Simulation summary

formula & space group & case & method & remark & result & expt. \\
\hline
Cu2MoO5 & P-1 & - & r²SCAN+U & - & formation energy -1.32 eV atom⁻¹ & - \\
W$_{2}$CuSn & F$\bar{4}$3m & - & r2SCAN meta-GGA & - & net magnetization 0.00 μB per atom & - \\
P3N5 & Pna21 & (010) surface & r2SCAN meta-GGA & - & ionisation energy 7.12 eV & - \\
KMgP & P4/nmm & - & diffusion Monte Carlo on cohesion (with LDA's fixed nodes, against r²SCAN+rVV10) & - & DMC correction to the cohesive energy -0.16 eV atom⁻¹ & - \\
Al(IO$_{3}$)F$_{2}$ & P6$_{3}$ & - & HSE06 hybrid DFT & - & calculated bandgap energy 4.30 eV & - \\
TiAlSc$_{16}$Fe$_{3}$Cu$_{15}$O$_{38}$N & Cm & - & r²SCAN+U & the magnetic order is undecided & maximum local moment m$_{max}$ 4.04 μB; min(E$_{non}$-FM) − E$_{FM}$ -202 meV per magnetic atom & - \\
Sc$_{3}$Rh$_{4}$TiTe$_{4}$ & P$\bar{4}$3m & - & r2SCAN meta-GGA & - & shear modulus 48 GPa; E 128 GPa & - \\
LaTcO2N & Pna21 & - & HSE06 hybrid DFT & - & net magnetization 0.00 μB per atom & - \\
Cu3SnO5 & P1 & - & HSE06+D3 & - & calculated smallest direct gap 2.64 eV; mass density 6.82 g/cm3 & - \\
AcNiO3 & Pm-3m & - & r²SCAN+U & - & shear modulus 108 GPa; E 270 GPa & - \\
(10$\bar{1}$2) NiAs-type manganese antimonide surface & P6$_{3}$/mmc & - & r2SCAN meta-GGA & - & electron work function 4.39 eV & - \\
(312) MoSi surface & P2$_{1}$3 & - & r2SCAN meta-GGA & - & γ$_{surf}$ 2.47 J m⁻² & - \\
CoInGaO$_{4}$ & R3m & - & r²SCAN+U & - & shear modulus 60 GPa; E 163 GPa & - \\
Cu2ZrGeO6 & I4/mmm & - & r2SCAN meta-GGA & - & net magnetization 0.01 μB per atom & - \\
sodium fluoride & F$\bar{4}$3m & - & r2SCAN meta-GGA & - & calculated bandgap energy 6.26 eV & NaF (NaCl structure, Fm-3m): band gap 11.6 eV \\
Pr$_{3}$CoO$_{6}$ & Cmc2$_{1}$ & - & r²SCAN+U & - & average volume per atom 15.4 A^3/atom & - \\